| compound | space group | system | theory | remark | highest optical phonon frequency at Γ [cm⁻¹] |
|---|---|---|---|---|---|
| HfMnAu4 | P4/mmm | at 4 GPa | MACE-MPA-0 (machine-learned potential) | without LO-TO splitting | 193 |